Task: estimate the r²SCAN result for the Cu<sub>Pt</sub> defect (4-fold site) in Y<sub>2</sub>Pt<sub>3</sub>AuAl<sub>4</sub> (P-4m2, tetragonal) (1 in 12).
Answer: lattice constant a 4.219 Å, lattice constant c 10.43 Å, mean distance from the doped site to its 4 nearest neighbours 2.530 Å and change in volume per atom -0.289 %

Q: What does SG4 give for the (100) surface of CaNbIr2Al (I-4m2) (8.3 Å film)?
A: The density of states within about 0.2 eV of the Fermi level is 0.783 states/eV per atom.

Q: What does AM05 give for HfNbNiGe2 (C2/m)?
A: The density of states within about 0.4 eV of the Fermi level is 0.508 states/eV per atom.

Task: estimate the GGA-PBEsol result for a neutral As interstitial in Ga8PAs4Sb3 (R3m) (48-atom cell).
Answer: calculated gap between filled and empty levels 0.000 eV

Task: estimate the GGA-PBEsol result for the (110) surface of HfCoNiGa (F-43m) (6.3 Å film).
Answer: work function 4.3 eV

Q: What does rVV10 give for a two-dimensional crystal of tantalum diselenide (TaSe<sub>2</sub>) (R-3m, rhombohedral) (3 layers)?
A: The density of states within about 0.2 eV of the Fermi level is 0.593 states/eV per atom.

Q: What does DFT-LDA give for the Zn<sub>In</sub> defect (site 5 of 5) in ordered In<sub>0.625</sub>Ga<sub>0.375</sub>Se (P3m1, trigonal) (1 in 15)?
A: The calculated gap between filled and empty levels is 0.000 eV.

Task: estimate the HSE result for the N<sub>i</sub><sup>0</sup> defect in BaLaNO (Pca2<sub>1</sub>, orthorhombic) (32-atom cell).
Answer: largest shift of a host atom 0.220 Å

Q: What does PET-MAD-S 1.6 (machine-learned potential) give for the V<sub>S</sub><sup>0</sup> defect (next to 2 Cd and 4 Mg) in Mg<sub>2</sub>Cd<sub>2</sub>S<sub>3</sub>Te (Cmmm, orthorhombic) (32-atom cell, from the pure elements)?
A: The defect formation energy is 2.9 eV.

Q: What does SCAN+rVV10 give for the (010) face of MgY<sub>2</sub>Te<sub>4</sub> (C2/m, monoclinic) (10.6 Å film) (remark: doubtful: it includes the strain energy of another functional's geometry)?
A: The surface energy is 0.6 J/m2.

Q: What does DFT-LDA give for Cu substituting for Ag in AgCNS (Pnnm) (1 in 8) (remark: doubtful: it includes the strain energy of another functional's geometry)?
A: The substitution energy is -0.3 eV.

Q: What does HSE give for the V<sub>Sc</sub><sup>0</sup> defect (site 2 of 3) in Sc<sub>5</sub>AlN<sub>6</sub> (Cmmm, orthorhombic) (24-atom cell)?
A: The calculated widest gap near the Fermi level is 1.213 eV, the calculated gap between filled and empty levels is 0.000 eV, the net spin moment of the cell is 1 μB and the largest spin moment on one atom is 0.420 μB.